Simulation summary

the fragmentation of surface-bound SiCl$_{2}$N(CH$_{3}$)$_{2}$ into surface-bound N(CH$_{3}$)$_{2}$ and SiCl$_{2}$ on the silicon-terminated (10$\bar{1}$1) face of MoSi$_{2}$ in its hexagonal form was studied in RPBE//rev-vdW-DF2 (remark: no saddle was found on the path), where its forward barrier on the proposed reaction coordinate, measured from the adsorbed reactant equals 0.45 eV.
Within optB88-vdW//rev-vdW-DF2, H scission step SiH$_{2}$OC(CF$_{3}$)(CHC(CF$_{3}$)(O))* → SiHOC(CF$_{3}$)(CHC(CF$_{3}$)(O))* + H* on the (111) facet of Ir (remark: the same calculation in rev-vdW-DF2 missed its lab check; a pose with a barely broken bond is lower; no saddle was found on the path) is found to have a forward barrier on the proposed reaction coordinate, measured from the adsorbed reactant of 0.00 eV.
Within rev-vdW-DF2, the elementary step Al(CH$_{3}$)Cl* + * → AlCl* + CH$_{3}$* on Ru(0001) (remark: this method missed its lab check; no saddle was found on the path) is found to have a forward barrier on the proposed reaction coordinate, measured from the adsorbed reactant of 0.23 eV.
Within rev-vdW-DF2, cyclo[CH(SiH$_{3}$)CHCHCHCH]* + * → cyclo[CH(SiH$_{2}$)CHCHCHCH]* + H* on NiSi(111) (Ni/Si-terminated) (remark: this method missed its lab check; no saddle, as the path falls straight to the products) is found to have a forward barrier on the proposed reaction coordinate, measured from the adsorbed reactant of 0.35 eV and a maximum energy along the proposed reaction path, relative to the gas-phase reactant of -1.45 eV.
Within r²SCAN+rVV10//rev-vdW-DF2, the surface reaction MoOCl$_{2}$_ads → MoOCl_ads + Cl_ads on single-crystal Mo(321) (remark: the same calculation in rev-vdW-DF2 missed its lab check; no saddle, as the path falls straight to the products; the top lies below the separated reactants or products) is found to have a forward barrier on the proposed reaction coordinate, measured from the adsorbed reactant of -0.03 eV.
Within optB88-vdW//rev-vdW-DF2, the reaction Al(dmap)(CH3)* → Al(CH3)* + dmap* on Al/Ni-terminated NiAl(110) (dmap: 1-dimethylamino-2-propoxide) (remark: the same calculation in rev-vdW-DF2 missed its lab check; no saddle was found on the path) is found to have a forward barrier on the proposed reaction coordinate, measured from the adsorbed reactant of 0.89 eV.
Within r²SCAN+rVV10//rev-vdW-DF2, the reaction Al(CH3)2* → Al(CH3)* + CH3* on Rh(111) (remark: the same calculation in rev-vdW-DF2 missed its lab check; no saddle was found on the path; the slab's lower magnetic state isn't used) is found to have a forward barrier on the proposed reaction coordinate, measured from the adsorbed reactant of 0.01 eV.
the surface reaction Ta(HBr)(NH$_{2}$)Br$_{3}$* → Ta(NH$_{2}$)Br$_{3}$* + HBr* on the N termination of ε-phase TaN(10$\bar{1}$1) was studied in r²SCAN+rVV10//rev-vdW-DF2 (remark: the same calculation in rev-vdW-DF2 missed its lab check; no saddle was found on the path), where its forward barrier on the proposed reaction coordinate, measured from the adsorbed reactant equals 0.10 eV.
the reaction Ni(CH3CH(CH3)NC(CH2)NCH(CH3)CH3)* → Ni* + CH3CH(CH3)NC(CH2)NCH(CH3)CH3* on Si-terminated NiSi2(111) was studied in RPBE//rev-vdW-DF2 (remark: no saddle was found on the path; the top lies below the separated reactants or products), where its forward barrier on the proposed reaction coordinate, measured from the adsorbed reactant equals -0.07 eV.
the reaction Al(N(CH3)2)(CH3)2* → Al(N(CH3)2)(CH3)* + CH3* on Al-terminated Al3Ta(110) was studied in rev-vdW-DF2 (remark: this method missed its lab check; an earlier saddle may be higher; no saddle was found on the path; the top lies below the separated reactants or products), where its forward barrier on the proposed reaction coordinate, measured from the adsorbed reactant equals -0.04 eV and its maximum energy along the proposed reaction path, relative to the gas-phase reactant equals -1.99 eV.
Within rev-vdW-DF2, the reaction AlH3(N(CH3)3)* → AlH3* + N(CH3)3* on Al-terminated θ-CuAl2(001) precovered with 1.1 dmap per nm² (1.83 nm² cell, dmap: 1-dimethylamino-2-propoxide) (remark: this method missed its lab check on clean surfaces' barriers; the surface itself rearranges; no saddle was found on the path) is found to have a forward barrier on the proposed reaction coordinate, measured from the adsorbed reactant of 0.62 eV and a maximum energy along the proposed reaction path, relative to the gas-phase reactant of -0.99 eV.
Ti(NH3)I4* → TiI4* + NH3* on N/Ti-terminated TiN(100) was studied in RPBE//rev-vdW-DF2 (remark: no saddle, and the path may rise further; the top lies below the separated reactants or products), where its forward barrier on the proposed reaction coordinate, measured from the adsorbed reactant equals 0.32 eV.
Within optB88-vdW//rev-vdW-DF2, the reaction SiN(C(CH3)(NCH(CH3)2))(CH(CH3)2)* → iPr-amd* + Si* on Co/Si-terminated CoSi(100) (iPr-amd: N,N'-diisopropylacetamidinate) (remark: the same calculation in rev-vdW-DF2 missed its lab check; no saddle, as the path falls straight to the products) is found to have a forward barrier on the proposed reaction coordinate, measured from the adsorbed reactant of 0.13 eV.